First-principles data

r²SCAN with a full core hole run on amorphous InGaZnO4 cooled from the melt at 3 K/ps, O atom (neighbours Ga at 1.83 Å (which has 4 O), Zn at 1.89 Å (4 O), Ga at 2.00 Å (4 O), In at 2.65 Å (6 O); 2.06 Å from the defect) at an O vacancy (charge +2; the missing O was bonded to 2 Ga and 1 Zn; nearest metals Ga at 1.9 Å, Zn at 1.9 Å, Ga at 2.0 Å, Zn at 3.2 Å and Zn at 3.3 Å) (remark: such values missed their lab check; a learned potential made the glass) finished: O K-edge absorption onset shift relative to the same atom without the defect = 0.59 eV, shift in the center of gravity of the O K-edge absorption relative to the same atom without the defect = 0.15 eV